First-principles data

| compound | symmetry | method | remark | top optical phonon [cm-1] |
|---|---|---|---|---|
| MgHf$_2$Au$_3$ | P4/mmm | GGA-PBEsol | without LO-TO splitting | 235 |